Simulation summary

vdW-DF-cx run on orthorhombic PtSi (Pnma), (001) surface, 11.9 Å film (remark: doubtful: it includes the strain energy of another functional's geometry) finished: specific surface energy = 1.96 J/m^2
PET-OMAD-S (machine-learned potential) run on trigonal NaSbTe2 (P3m1), (11-20) surface, film 13.0 angstroms in thickness (remark: doubtful: the cells may differ in a second way, such as a distortion that only some of them made, so their differences needn't come from the stated change) finished: specific surface energy = 0.08 J/m^2
r2SCAN+D3(BJ) run on AlAs, (110) surface, film 6.0 angstroms in thickness finished: specific surface energy = 1.05 J/m^2
PET-OMat-S+D3(BJ) (machine-learned potential) run on MgSiO3 (C2/m), (100) surface, 20.7 Å film finished: specific surface energy = 1.29 J/m^2